Calculated properties

Compound; Space group; Theory; Remark; me* [m_e]
Cs3AuI2; I4/mmm; DFT-LDA; -; 0.50
PbSi5C6; Pmm2, orthorhombic; DFT (PBEsol); doubtful; 0.29
Li3VSe4; P-43m; DFT-LDA; -; 1.88
Ag2AuTlTiSe4; P-42m, tetragonal; r2SCAN meta-GGA; -; 1.05
Na2SnF6; P-31m, trigonal; r2SCAN+D3(BJ)-ATM; -; 0.66
CsScCdI6; P312; DFT (PBEsol); doubtful; 0.88
Rb3At2IBr3Cl3; Cm, monoclinic; TASK; -; 2.97
B2NP; Pmc21, orthorhombic; WC; doubtful; 0.38